In2 Se1 (space group C2/m), (001) face, film thickness 12.2 Å
functional: r2SCAN meta-GGA
ionization energy: 4.30 eV

Be1 Se4 Zn3 (space group R3m), (112̄0) face, film thickness 9.7 Å
functional: vdW-DF3-opt1
ionization energy: 5.88 eV

Cl4 Cu1 Li3 (space group R3m), (112̄0) face, film thickness 7.6 Å
functional: HLE16
ionization energy: 7.05 eV

In1 S1 Sb1 Se2 (space group P3m1), nanosheet, 2 ML
functional: HLE17
remark: doubtful
ionization energy: 6.26 eV

ScInS3, neutral S vacancy (next to 1 In and 2 Sc) in a sheet, 20-atom cell
functional: r2SCAN meta-GGA
remark: doubtful
ionization energy: 6.41 eV

F5 Ni1 Y1 (space group C2/c), (110) face, film thickness 10.1 Å
functional: r2SCAN meta-GGA
remark: not the ground state
ionization energy: 7.75 eV

ordered Cd₀.₅Hg₀.₅S (space group I4̄2d), (110) face, film thickness 4.1 Å
functional: r²SCAN+SOC
ionization energy: 5.93 eV

Al3 As1 Sb2 (space group I4̄m2), (100) face, film thickness 10.6 Å
functional: HSE06 hybrid DFT
ionization energy: 5.29 eV

Hg3 Se4 Sn1 (space group Pmn2₁), (010) face, film thickness 15.0 Å
functional: rev-vdW-DF2
ionization energy: 4.68 eV

CsPdCl3 (space group Ibam), (110) surface, 8.3 Å film
functional: WC
ionization energy: 5.43 eV

Hf1 O6 Si1 Sn2 (space group R3), nanosheet, 1-layer
functional: rVV10
ionization energy: 5.57 eV

Be3 Cd2 Se3 Te3 Zn1 (space group P31m), (101̄0) face, film thickness 6.1 Å
functional: sX-LDA
ionization energy: 6.22 eV

Pt1 S1 Si1 (space group Pca2₁), (100) face, film thickness 11.5 Å
functional: WC
ionization energy: 5.09 eV

ordered Ga₀.₄Al₀.₆P₀.₈As₀.₂ (space group Imm2), (010) face, film thickness 7.8 Å
functional: GGA-PBEsol
ionization energy: 5.50 eV

Hg1 In6 Te4 (space group P1̄), (110) face, film thickness 8.1 Å
functional: r2SCAN meta-GGA
ionization energy: 4.71 eV

Ge1 Hg1 Se1 (space group Pmn2₁), (110) face, film thickness 9.9 Å
functional: GGA-PBEsol
ionization energy: 4.69 eV